DFT results

With DFT (r2SCAN), we obtain for the (110) Cs1 Ge4 Pt4 surface in I4/m, no. 87 a surface energy of 0.67 J/m².
Calculations on ordered CdTe0.75Se0.25 in P-43m, no. 215 with r2SCAN+rVV10 yield a bulk modulus of 45 GPa.
Calculations on DyIrAl in Pnma with DFT (r2SCAN) yield a volume of 18.9 Å³ per atom.
With DFT (r2SCAN), we obtain for the (100) surface of Gd3MgO in Pm-3m (remark: on the Gd2O side of (100), next to Gd) a barrier to splitting adsorbed H2 in r2SCAN of 0.15 eV, an energy of H2's fragments side by side in r2SCAN of -1.34 eV and a transition-state energy for splitting H2 in r2SCAN of -0.05 eV.
Calculations on the (010) Cu1 Sb3 Sn2 surface in Cc, no. 9 with r2SCAN+rVV10 yield a work function of 4.58 eV.
With r2SCAN+rVV10, we obtain for the (123) As4 Be2 Si1 Sn1 surface in I-4, no. 82 (remark: may be polar) a surface energy of 1.13 J/m².
Calculations on Ba24 O36 Sc1 Sr11 in Pmm2, no. 25 with r2SCAN0 yield a volume of 19.4 Å³ per atom.
Calculations on the (001) face of zincospiroffite (Zn2Te3O8) with the study of adsorption in HSE06 (starting from r2SCAN's structures) yield an adsorption energy of H by HSE06 of 0.57 eV.
Calculations on the (10-10) Nb2AlC MAX phase surface in P63/mmc, no. 194 with DFT (r2SCAN) yield an adsorption energy of whole H2O in r2SCAN of -0.76 eV.
Calculations on YCoGe in P4/nmm (no spin) with DFT (r2SCAN) yield a formation energy of -0.61 eV per atom.
With DFT (r2SCAN), we obtain for the (20-1) Cu1 Ni6 Zr2 surface in C2/m, no. 12 an adsorption energy of H by r2SCAN of -1.01 eV.
With DFT (r2SCAN), we obtain for Rb2SnP2 in Ibam a calculated least direct gap of 1.90 eV.
Calculations on ordered ZnSe0.5S0.5 in P-4m2, no. 115 with r2SCAN+rVV10 yield a density of 4.82 g/cm³, an energy above competing phases of 10 meV/atom and a cohesive energy of 3.18 eV/atom.
With DFT (r2SCAN), we obtain for Ba1 Pt2 Sb1 Sn1 in P21/m, no. 11 a formation energy of -0.90 eV per atom.
With DFT (r2SCAN), we obtain for the (112) ordered Sn0.2Ge0.8O2 surface in P-1, no. 2 a surface energy of 1.17 J/m².
Calculations on the (112) Al1 Pt4 Si3 Y2 surface in P-4m2, no. 115 with DFT (r2SCAN) (remark: on (112), S next to Pt and Y, H to Al, Pt and Y) yield an energy of H2S's fragments side by side in r2SCAN of -1.51 eV.